Crystal  Space group  Functional  Result
Ni$_2$Cu$_5$O$_7$  P1, #1  DFT (r2SCAN)  magnetic moment 0.00 μB per atom
PbAu$_4$AgMg$_2$  P6$_3$/mmc, #194  DFT (r2SCAN)  density 12.18 g/cm³; energy above competing phases 51 meV/atom; cohesive energy 3.16 eV/atom; states at Fermi level 0.30 per eV per atom
Ga$_5$Co$_2$Mn  P4$_2$/m, #84  DFT (r2SCAN)  magnetic moment 0.00 μB per atom
CuBiSCl$_2$  Cmcm, #63  DFT (r2SCAN)  formation energy -0.73 eV per atom
Cd$_2$AuLa  Cmcm, #63  DFT (r2SCAN)  density 9.60 g/cm³; cohesive energy 2.96 eV/atom; states at Fermi level 0.508 per eV per atom
Fe$_8$H  I$\bar{4}$m2, #119  DFT (r2SCAN)  density 7.73 g/cm³; energy above competing phases 10 meV/atom; cohesive energy 4.40 eV/atom; states at Fermi level 0.65 per eV per atom
CoMgO$_2$  C2/m, #12  DFT (r2SCAN)  formation energy -2.02 eV per atom
Ca(OH)2  P-3m1  DFT (PBE)  magnetic moment 0.00 μB per atom